Simulation summary

| crystal | system | method | surface energy γ [J/m2] |
|---|---|---|---|
| fluorite-type PtSn₂ | (1 1 1)-oriented surface, d_slab = 15.1 Å | DFT (PBE) | 0.49 |